Calculations on tetragonal ZrTiCoPd(110) surface in P4mm (film thickness 6.3 Å) with GGA-PBEsol yield a density of states N(E) averaged over approximately EF ± 0.2 eV of 0.936 states/eV per atom. With r²SCAN, we obtain for a film with its surfaces parallel to the (110) planes of MgYAuAg (with a thickness of about 7 Å) a density of states N(E) averaged over approximately EF ± 0.2 eV of 0.567 states/eV per atom. With GGA-PBEsol, we obtain for trigonal Al₃BN₂P₂ in P3m1 a density of states N(E) averaged over approximately EF ± 0.2 eV of 0.086 states/eV per atom, a Hill shear modulus of 73.43 GPa, a VRH-averaged elastic modulus E of 187.3 GPa, an elastic stiffness coefficient c11 of 244.1 GPa, an elastic stiffness coefficient c12 of 77.98 GPa and an elastic stiffness coefficient c13 of 73.83 GPa. With SOGGA, we obtain for the (100) surface of Ni3Al2 in Fdd2 (6.3 Å film) a density of states N(E) averaged over approximately EF ± 0.2 eV of 0.670 states/eV per atom. Calculations on rhombohedral Sc₄PdNi₃ in R3̄m with HSE yield a density of states N(E) averaged over approximately EF ± 0.2 eV of 0.536 states/eV per atom. Calculations on hexagonal IrRh₃Cu₃(0001) surface in P6₃/m (film thickness 6.5 Å) with r2SCAN+SOC yield a density of states N(E) averaged over approximately EF ± 0.2 eV of 1.070 states/eV per atom. Calculations on a (110) film of PtPdCu2 (about 8 Å thick) with r²SCAN yield a density of states N(E) averaged over approximately EF ± 0.2 eV of 1.355 states/eV per atom. With r2SCAN+D3(BJ), we obtain for the (001) surface of Sr8MgIn2 in Immm (16.1 Å film) a density of states N(E) averaged over approximately EF ± 0.2 eV of 0.598 states/eV per atom. Calculations on tetragonal Fe₅Pt₄Pd(110) surface in P4/mmm (film thickness 7.6 Å) with HSE03 yield a density of states N(E) averaged over approximately EF ± 0.2 eV of 0.430 states/eV per atom, a spin polarization near the Fermi level of -45.23 % and a largest single-site spin moment (m_max) of 3.651 μB. Calculations on the (110) surface of TiTaWAl in P4mm (11.5 Å film) with MS-PBEl yield a density of states N(E) averaged over approximately EF ± 0.2 eV of 0.749 states/eV per atom. With r2SCAN+SOC, we obtain for tetragonal LaIr₂GeP in P4/nmm a density of states N(E) averaged over approximately EF ± 0.2 eV of 0.440 states/eV per atom. With HSE, we obtain for tetragonal Sc₂Rh₄Pt₂B(101) surface in I4/mmm (film thickness 18.4 Å) a density of states N(E) averaged over approximately EF ± 0.2 eV of 0.623 states/eV per atom. With GGA-PBEsol, we obtain for tetragonal V₄Mo₅ in I4/mmm a density of states N(E) averaged over approximately EF ± 0.2 eV of 0.637 states/eV per atom. Calculations on orthorhombic Ti₃MoIr₂ in Cmmm with GGA-PBEsol yield a density of states N(E) averaged over approximately EF ± 0.2 eV of 0.436 states/eV per atom. With r²SCAN, we obtain for tetragonal Hf₂In₅(100) surface in P4/mbm (film thickness 15.3 Å) a density of states N(E) averaged over approximately EF ± 0.2 eV of 0.672 states/eV per atom. With optB88-vdW, we obtain for hexagonal LuAgSn in P6₃mc a density of states N(E) averaged over approximately EF ± 0.2 eV of 0.164 states/eV per atom.